GGA-PBE predicts that a (100) slab of PbHf2Si in Pmn21 (t_film = 4.0 Å) has a mean nearest-neighbor separation of 2.770 Å, a film thickness measured between the outermost atomic centers of 3.775 Å and a minimum atomic pair distance r_min of 2.711 Å. GGA-PBEsol predicts that a (11-20) slab of hexagonal La2O3 (t_film = 5.9 Å) has a mean nearest-neighbor separation of 2.293 Å, a film thickness measured between the outermost atomic centers of 4.063 Å and a minimum atomic pair distance r_min of 2.221 Å. PBE+D3(BJ) predicts that a sheet of SnCuO2 in P4mm (2 layers) has a mean nearest-neighbor separation of 2.020 Å, a separation of the outermost nuclei along the surface normal of 5.929 Å and an average layer spacing d_avg of 4.380 Å. GGA-PBEsol gives a (110) slab of IrO2 in Pa-3 (t_film = 6.9 Å) a mean nearest-neighbor separation of 1.929 Å, a film thickness measured between the outermost atomic centers of 6.457 Å and a minimum atomic pair distance r_min of 1.885 Å. GGA-PBE predicts that the (11-20) surface of InPb in R-3m (10.5 Å film) has a mean nearest-neighbor separation of 3.326 Å, a film thickness measured between the outermost atomic centers of 8.440 Å and a minimum atomic pair distance r_min of 3.298 Å. GGA-PBE predicts that the (11-20) surface of K2Ba3Sr3 in R3m (7.1 Å film) has a mean nearest-neighbor separation of 4.251 Å, a film thickness measured between the outermost atomic centers of 5.167 Å and a minimum atomic pair distance r_min of 4.155 Å. GGA-PBEsol gives the (010) surface of CdBiO2Br in P21/m (8.4 Å film) a mean nearest-neighbor separation of 2.240 Å, a film thickness measured between the outermost atomic centers of 6.613 Å and a minimum atomic pair distance r_min of 2.078 Å. GGA-PBEsol predicts that the (001) surface of HfTiSi4 in C2/m (19.2 Å film) has a mean nearest-neighbor separation of 2.498 Å, a film thickness measured between the outermost atomic centers of 18.15 Å and a minimum atomic pair distance r_min of 2.351 Å.